At the transition-state theory on optB88-vdW//r2SCAN+rVV10 level, the reaction [CH3O3S]* + MoO2Cl2 → Cl* + [CH3O3S]MoO2Cl at a full inhibitor layer of methanesulfonic acid (bound by MeSO3H + NH2* → CH3SO3* + NH3; 3.4 per nm²), less one molecule per cell, on a-Si3N4 with 4.3 NH2/nm² and 4.3 NH/nm² (A = 1.16 nm², P = 10 Pa) (remark: not checked against measurements; its edge-sharing tetrahedra may be unusually reactive; one patch of a glass that a learned potential made; the slab has a lower form; with estimated vibrations) shows a log10(k/s⁻¹) from the adsorbed state at 400 °C of -5.1. At the transition-state theory on rev-vdW-DF2//r2SCAN+rVV10 level, the reaction SiH2I2 → SiH2I* + I* at a full inhibitor layer of (dimethylamino)trimethylsilane (bound by SiMe3(NMe2) → SiC5H14N* + ½ H2; 2.0 per nm²) on bare W(110) surface (A = 1.48 nm², P = 10 Pa) (remark: not checked against measurements; from a constrained structure, not a true saddle; the inhibitors move aside, over an unknown barrier; the top may be a constrained point on the way into the layer; with estimated vibrations) shows a log10(k/s⁻¹) from the adsorbed state at 400 °C of 6.8.